First-principles data

Formula & Symmetry & Case & Functional & Remark & Result \\
\hline
amorphous 2:2:1 indium-gallium-zinc oxide & - & Zn atom (bonded to 4 O at 1.93 to 2.06 Å), undefected host, quenched structure no. 2 & LAK on r²SCAN geometries & such values missed their lab check; a learned potential made the glass & zinc-67 quadrupolar coupling C_Q -12.3 MHz \\
amorphous In$_{2}$O$_{3}$ & - & O atom (bonded to 4 In; 3.69 Å from the defect) at interstitial H (charge -1; as a hydroxyl; nearest metals In at 2.9 Å, In at 2.9 Å, In at 2.9 Å, In at 3.0 Å and In at 3.0 Å) & r2SCAN & such values missed their lab check; a learned potential made the glass; it may ionize in a larger cell; metals trap two of the electrons, and in HSE06 such forms are almost never as stable as charge +1; includes a lasting rearrangement of the glass & nuclear quadrupole coupling constant C_Q of ¹⁷O -2.83 MHz; electric field gradient asymmetry parameter 0.52 \\
a-HfO$_{2}$ (6.7 OH/nm²) & - & reaction O-H* + Hf(NMe2)4 → O-Hf(NMe2)3* + HNMe2 (Hf(NMe2)4 = tetrakis(dimethylamido)hafnium) at a full inhibitor layer of trichloro(propyl)silane (bound by Si(nPr)Cl3 + H* → SiC3H7Cl2* + HCl; 2.5 per nm²), less one molecule per cell,, A = 1.19 nm², P = 10 Pa & transition-state theory on HSE06-D3(BJ)//r²SCAN+rVV10 & not checked against measurements; a surface atom is drawn up, over an unknown barrier; from a constrained structure, not a true saddle; one patch of a glass that a learned potential made; the top may be a constrained point on the way into the layer; with estimated vibrations & Arrhenius activation energy of the reaction from the adsorbed state at 250 °C 1.27 eV; decadic logarithm of the rate coefficient in s⁻¹ for reaction out of the adsorbed state at 250 °C -2.3; log10 of the backward rate constant (s⁻¹) at 250 °C 3.0; log10 of the reactive uptake coefficient at 250 °C -11.5 \\
β′-CuZn & - & - & r²SCAN with spin–orbit coupling & not checked against measurements & total Fermi surface area, summed over both spins 42.9 Å⁻²; v$_{F}$ (Fermi-surface average) 14.2 ×10⁵ m/s; density of states at the Fermi level 0.235 states/(eV atom) \\
TiN (100), bare & - & reaction PhNMe2 → C8H10N* + H* (by C-H scission, on the surface's metal atoms; PhNMe2 = N,N-dimethylaniline), 1.16 nm² surface unit cell & rev-vdW-DF2//r²SCAN+rVV10 & not checked against measurements & energy change from isolated reactants to adsorbed products, surface annealed -0.12 eV \\
amorphous InGaZnO4 (cooled at 270 K/ps) & - & O atom (bonded to 1 In and 2 Ga; 3.44 Å from the defect) at interstitial H (charge -1; as a hydroxyl; nearest metals Ga at 2.5 Å, Ga at 2.6 Å, Zn at 2.6 Å, In at 2.7 Å and Ga at 2.8 Å) & LAK on r²SCAN geometries & such values missed their lab check; a learned potential made the glass; it may ionize in a larger cell; metals trap two of the electrons, and in HSE06 such forms are almost never as stable as charge +1; includes a lasting rearrangement of the glass & nuclear quadrupole coupling constant C_Q of ¹⁷O 4.16 MHz \\
fluorite-type gold dialuminide & - & - & PBEsol & not checked against measurements & areal ballistic conductance for transport normal to the (001) plane 0.744 ×10¹⁵ S/m²; areal ballistic conductance for transport normal to the (110) plane 0.721 ×10¹⁵ S/m²; areal ballistic conductance for transport normal to the (111) plane 0.764 ×10¹⁵ S/m²; ⟨G/A⟩ in the ballistic limit, averaged over all plane normals 0.744 ×10¹⁵ S/m² \\
SiH$_{2}$* on Ni(111) & - & - & rev-vdW-DF2 & this method missed its lab check & formation energy with SiH$_{4}$(g) and H$_{2}$(g) as reference states -1.43 eV \\
interstitial H in non-crystalline In-Ga oxide of metal ratio In:Ga = 1:2 & - & 180-atom supercell, sample 7 & HISS + transition-state theory with r²SCAN prefactors & a learned potential made the glass; the activation energy is too high, to judge by measurements & log10 of the defect diffusion coefficient in cm²/s for charge state +1 at 100 °C -20.4; log10 of the defect diffusion coefficient in cm²/s for charge state +1 at 200 °C -16.5; log10 of the defect diffusion coefficient in cm²/s for charge state +1 at 300 °C -13.9; log10 of the defect diffusion coefficient in cm²/s for charge state +1 at 400 °C -12.1 \\
amidinate adlayer of MeC(NMe)2 on NiSi(111) terminated by both Ni and Si & - & 1.54 nm² cell, Me-amd: N,N'-dimethylacetamidinate & RPBE//rev-vdW-DF2 & not checked against measurements & average formation energy ΔE$_{form}$ per adsorbed species at 0.6 adsorbates/nm², with gaseous CH$_{4}$, NH$_{3}$ and H$_{2}$ as references 4.39 eV; average formation energy ΔE$_{form}$ per adsorbed species at 1.3 adsorbates/nm², with gaseous CH$_{4}$, NH$_{3}$ and H$_{2}$ as references 4.56 eV; average formation energy ΔE$_{form}$ per adsorbed species at 1.9 adsorbates/nm², with gaseous CH$_{4}$, NH$_{3}$ and H$_{2}$ as references 4.67 eV; average formation energy ΔE$_{form}$ per adsorbed species at 2.6 adsorbates/nm², with gaseous CH$_{4}$, NH$_{3}$ and H$_{2}$ as references 4.92 eV; average formation energy ΔE$_{form}$ per adsorbed species at 3.2 adsorbates/nm², with gaseous CH$_{4}$, NH$_{3}$ and H$_{2}$ as references 5.21 eV; average formation energy ΔE$_{form}$ per adsorbed species at 3.9 adsorbates/nm², with gaseous CH$_{4}$, NH$_{3}$ and H$_{2}$ as references 5.78 eV \\
hexagonal Rh$_{5}$B$_{4}$ & P6$_{3}$/mmc & - & optB88-vdW//rev-vdW-DF2 & not checked against measurements; has imaginary modes & G$_{f}$ at 200 °C (harmonic phonon calculation) -0.367 eV per atom; G$_{f}$ at 300 °C (harmonic phonon calculation) -0.372 eV per atom; G$_{f}$ at 400 °C (harmonic phonon calculation) -0.377 eV per atom \\
the gas-phase reaction GeCl3(NHtBu) → GeCl3(NH2) + Me2C=CH2 & - & - & transition-state theory on CCSD(T)//PBE0-D3(BJ) & not checked against measurements & log10 k∞ (s⁻¹) at 200 °C -16.3; log10 k∞ (s⁻¹) at 300 °C -11.0; log10 k∞ (s⁻¹) at 400 °C -7.3 \\
β-ZrF4(100) & - & reaction Zr(NH2)2* + F* + NH3(g) → Zr(NH2)3* + HF(g) at a top Zr atom (originally bonded to 6 F), 1.54 nm² cell & r²SCAN+rVV10 & not checked against measurements; a state may be metastable & energy change on ligand uptake 1.02 eV \\
reaction Ir(CH2CHCH2)(CO)3(g) → Ir(s) + CH2CCH2(g) + 3 CO(g) + 1/2 H2(g) & - & - & optB88-vdW//rev-vdW-DF2 & this method missed its lab check, putting depositions too far uphill & reaction energy without zero-point or thermal corrections 3.16 eV; ΔG$_{rxn}$ (200 °C, each gas at 1 bar) 0.46 eV; ΔG$_{rxn}$ (300 °C, each gas at 1 bar) -0.03 eV; ΔG$_{rxn}$ (400 °C, each gas at 1 bar) -0.52 eV \\
amorphous 4:1:1 indium-gallium-zinc oxide & - & 10 O atoms (those within 4 Å of the defect) at an O vacancy holding one H (charge +1; as H on metal; the missing O was bonded to 3 In and 1 Ga; nearest metals In at 2.1 Å, Ga at 2.2 Å, In at 2.3 Å, In at 2.7 Å and Zn at 3.0 Å) & r2SCAN & not checked against measurements; a learned potential made the glass; without the cell's charged background, about 0.2 eV higher per unit of positive charge & initial-state ⟨E$_{B}$(defect) − E$_{B}$(no defect)⟩ for the O 1s level of the same atoms 0.21 eV \\
cubic elemental tantalum & Im$\bar{3}$m & Fe$_{Ta}$ defect & RPBE + defect scattering theory & it's magnetic in only some functionals & residual resistivity increase per at.% of defects, dilute limit 2.29 μΩ cm per at.% \\